compound & space group & method & theoretical density [g/cm^3] & energy relative to competing phases [meV per atom] & E_coh [eV atom⁻¹] & N(E_F) [per eV per atom] \\
\hline
VMnB8 & P2_12_12 & DFT-PBE & 4.28 & 49 & 6.25 & 0.20 \\
Fe5CoGa2 & Amm2 & DFT-r2SCAN & 8.19 & 58 & 4.32 & 0.59 \\